Calculated properties

Calculations on a hafnium-on-aluminum substitution (Hf_Al) in alpha-Al₂O₃ (N_defect = 1e20 cm^-3, charge state +1, free-carrier scattering omitted) with PBEsol (partly with r²SCAN force constants) + T-matrix and Boltzmann transport (remark: the same calculation in r2SCAN missed its lab check on dopants that give free carriers; the defect's scattering is probably a little low; may not be converged in the phonon mesh) yield a κL (⊥ c, 300 K) of 24.8 W/(m·K) and a lattice thermal conductivity along the c axis at 300 K of 25.0 W/(m·K).